vacancy on an O site near the interface of SiO2 with polar-face 4H-SiC (structure model 4), 5.1 Å into the amorphous SiO2 from interface 1, the Si face, (0001), of 4H-SiC against SiO2, total charge 0, reaction: Si-Si + a free H atom → Si• + H-Si, or a bridge of H by HSE06 + transition-state theory with a kT/h prefactor (remark: one path at one site in one model; not checked against measurements) => log10(k_reverse [s⁻¹]) at 125 °C, incl. ZPE -14.7, log10(k_reverse [s⁻¹]) at 400 °C, incl. ZPE -3.2
pristine β-Ga2O3(010), ligand transfer O* + BF3 → O-BF2* + F*, which hands F to a top Ga atom (originally bonded to 3 O), 1.37 nm² cell by r²SCAN+rVV10 (remark: not checked against measurements; the surface is metastable, as it has a lower form) => activation energy from the adsorbed state 0.20 eV, energy of the transition state relative to the isolated reactants -2.34 eV, E_a,rev 0.48 eV
amorphous Ga-Zn oxide (Ga:Zn = 2:1), O atom (bonded to 2 Ga and 1 Zn; 3.82 Å from the defect) at an O vacancy holding two H (charge 0; as two H on metals; the missing O was bonded to 2 Ga and 1 Zn; nearest metals Ga at 1.7 Å, Ga at 1.9 Å, Zn at 2.0 Å, Zn at 3.0 Å and Ga at 3.1 Å) by r2SCAN meta-GGA (remark: not checked against measurements; a learned potential made the glass; with the core hole its sign may differ) => O 1s XPS binding energy shift (initial-state approximation) referenced to the mean of all O sites in the defect-free film 0.01 eV, ΔE_B(O 1s, initial state) with respect to the same site in the defect-free cell 0.04 eV
diamond-cubic Ge (Fd-3m), vacancy of Ge next to interstitial H, at the measured lattice, charge -2, spin 1/2, about Cs symmetry, nucleus: Ge with 4 Ge at 2.45 to 2.46 Å, 4.27 Å from the atom with the most spin, mean of 2 alike by DD-PBE0 on HSE06 geometries (remark: probably depends on the cell's size; sensitive to the k-mesh; the isotropic part lacks core polarization) => a_iso(⁷³Ge) -3.60 MHz, anisotropic ⁷³Ge hyperfine coupling constant b (A∥ = a + 2b) -1.18 MHz
amorphous In-Ga-Zn oxide (In:Ga:Zn = 2:1:3), Zn atom (bonded to 4 O; 3.87 Å from the defect) at an O vacancy (charge 0; the missing O was bonded to 1 In, 1 Ga and 2 Zn; nearest metals Zn at 1.6 Å, Zn at 1.6 Å, In at 2.0 Å, Ga at 2.3 Å and Zn at 3.3 Å) by LAK on r²SCAN geometries (remark: such values missed their lab check; a learned potential made the glass) => ⁶⁷Zn NQCC (C_Q) -29.1 MHz
gaseous SnH2(py), name: dihydrido(pyridine)tin by binary-encounter-Bethe (BEB) theory on Hartree-Fock orbitals with an ωB97M-V threshold (remark: this method missed its lab check) => maximum total ionisation cross section by electron impact 17.2 Å²
Si(001)-2×1 with adsorbed H on all spectator sites, band of the wag of BH2 bonded to two Si (one mode per cell) at the reacting site after the step BH3(g) → BH2* + H* (at neighbouring atoms of two dimers in one row (bare Si and bare Si)), 2.4 nm² cell by rev-vdW-DF2 (remark: the product may have lower forms) => band position (harmonic approximation) 796 cm⁻¹
single Ta atom adsorbed at the B step edge (triangular microfacet) of Hf(0001) by DFT (PBEsol) (remark: the same calculation in r2SCAN+rVV10 missed its lab check on barriers; the search for paths was incomplete; the adatom is metastable, as it's lower once it enters or rearranges the surface; a saddle lies slightly off the traced path) => diffusion barrier for hopping along the lower step edge 0.176 eV, step-descent barrier by hopping, from the upper step edge 1.461 eV, push-out barrier for step descent, from the upper edge 0.026 eV
gas-phase dissociative electron attachment e⁻ + NbCl5(NMe3) → NbCl5⁻ + NMe3 by r²SCAN-D4//ωB97X-D3(BJ) (remark: not checked against measurements) => 0 K thermochemical threshold energy -2.10 eV
B4 ZnO, complex formed by an Al-for-Zn substitution and a Cu-for-Zn substitution (AlZn–CuZn), charge +1, spin 1/2, about Cs symmetry, nucleus: Zn with 4 O at 1.96 to 1.97 Å, 3.28 Å from the atom with the most spin, mean of 2 alike by PBEsol on HSE06 geometries (remark: the isotropic part lacks core polarization) => isotropic hyperfine coupling constant of ⁶⁷Zn -2.21 MHz, ⁶⁷Zn anisotropic hyperfine constant b (A∥ = a + 2b) 0.39 MHz
loss of Cl from Al(N(CH3)2)2Cl* to form Al(N(CH3)2)2* + Cl* on the RuAl(110) facet with a mixed aluminum–ruthenium top layer by optB88-vdW//rev-vdW-DF2 (remark: this method puts whole depositions too far uphill) => reaction energy E_rxn, non-interacting separate adsorbates 0.51 eV
In-doped wurtzite GaN with In on 8.33% of cation sites, (0001) film at -1% biaxial strain, one quasi-random Ga44In4N48 cell, lowest unconstrained path found for polarization reversal in 48 formula units by r2SCAN meta-GGA (remark: not checked against measurements) => ΔE_sw (switching barrier) 117.6 meV per formula unit